DFT results

[r2SCAN and r2SCAN+rVV10] lithium formate monohydrate (CH₃LiO₃): frequency of the highest polar LO mode = 3494 cm^-1